Simulation summary

compound	space group	case	theory	remark	energy of substitution [eV]
scheelite-type scandium vanadate	-	ruthenium atom occupying a scandium lattice site, site fraction 1/10	DFT (r2SCAN)	-	8.9
Ti2AgAl3	P3m1	manganese atom occupying a titanium lattice site (site 2 of 2), site fraction 1/8	DFT-PBEsol	-	0.4
Sr2Pt4Ga3Sn	P-4m2	cadmium atom occupying a tin lattice site, site fraction 1/4	DFT-PBEsol	-	0.7
AgHg2AlS4	I-42m	antimony atom occupying a mercury lattice site, site fraction 1/8	MACE-MPA-0 (machine-learned potential)	-	1.1
InNiBi	F-43m	platinum atom occupying a nickel lattice site, site fraction 1/8	DFT (r2SCAN)	-	-0.9
Cu2ZnI4	I-42m	calcium atom occupying a copper lattice site, site fraction 1/10	hybrid DFT (HSE06)	doubtful: it includes the strain energy of another functional's geometry	-0.8
delafossite PdCoO2	R-3m	beryllium atom occupying a cobalt lattice site, site fraction 1/7	DFT-PBEsol	-	-2.5
LaNiAl	P21/c	gallium atom occupying an aluminum lattice site, site fraction 1/8	hybrid DFT (HSE06)	-	-0.2
TiCu6Al	Pmm2	silicon atom occupying an aluminum lattice site, site fraction 1/4	DFT (r2SCAN)	doubtful: it includes the strain energy of another functional's geometry	0.9
C40 chromium disilicide	P6222	silver atom occupying a silicon lattice site, site fraction 1/18	r2SCAN+rVV10	doubtful: a missing or small moment may come from starting with too little spin, or none	3.0
ZrRh2Cu	P4/mmm	platinum atom occupying a copper lattice site, site fraction 1/8	DFT-PBEsol	-	-0.8
Ti3Ta4SiC4	P3m1	Mo substituting for Ta (site 1 of 4), 1 in 16	DFT (r2SCAN)	-	0.4
Ti3Cu3O	Fd-3m	sulfur atom occupying an oxygen lattice site, site fraction 1/4	r2SCAN+rVV10	-	3.4
Ag2GaGeTe4	I-4	Fe substituting for Ga, 1 in 4	DFT-PBEsol	-	0.6
Ag3SiTe4	I-42m	selenium atom occupying a tellurium lattice site, site fraction 1/16	hybrid DFT (HSE06)	doubtful: it includes the strain energy of another functional's geometry	-0.3
Pd3S8	R-3	N substituting for S (4-fold site), 1 in 24	SevenNet-l3i5 (machine-learned potential)	-	1.8
Y3Tl	R-3m	indium atom occupying a thallium lattice site, +0.75% (111) epitaxial strain, dopant fraction 1/9	hybrid DFT (HSE06)	-	-0.4
HfTiN2O	I4mm	gallium atom occupying a titanium lattice site, site fraction 1/5	DFT-PBEsol	-	5.2
face-centered cubic rhodium	-	substitutional gadolinium atom, site fraction 1/27	DFT (r2SCAN)	-	-0.5
inverse Heusler Mn2CoGa	F-43m	Ru substituting for Co, 1 in 8	DFT-PBEsol	doubtful	0.2
K2Pb2AsSb	P3m1	germanium atom occupying an antimony lattice site, site fraction 1/4	DFT-PBEsol	-	0.9
Pt2Al3	P-3m1	vanadium atom occupying an aluminum lattice site (11-fold site), site fraction 1/27	mBEEF	-	1.5
MoIr3	P63/mmc	Rh substituting for Mo, 1 in 6	r2SCAN+SOC	-	1.7
L12 PdCu3	-	indium atom occupying a copper lattice site, site fraction 1/24	DFT-PBEsol	doubtful	-0.6